Computed values

Mg3ZnIn2 (space group P-62m), (010) surface, 19.9 Å film by r²SCAN => workfunction 3.65 eV
Zr$_2$NiZnAl$_2$ (space group C2/m), (010) surface, 5.7-Å-thick slab by GGA-PBEsol => workfunction 4.16 eV